r2SCAN+rVV10 run on amorphous Si3N4 with 4.3 NH2 and 4.3 NH per nm², bis(cyclopentadienyl)ruthenium adsorbed on a full inhibitor layer of acetic acid (bound by AcOH + NH2* → C2H3O2* + NH3; 4.3 per nm²), less one molecule per cell,, 1.16 nm² cell (remark: not checked against measurements; one patch of a glass that a learned potential made; the slab has a lower form) finished: molecular adsorption energy (negative if bound) = -0.85 eV
optB88-vdW//rev-vdW-DF2 run on H2O* + O* → 2 OH* on the Pt(111) surface (remark: not checked against measurements) finished: reaction energy (each species adsorbed separately) = 0.62 eV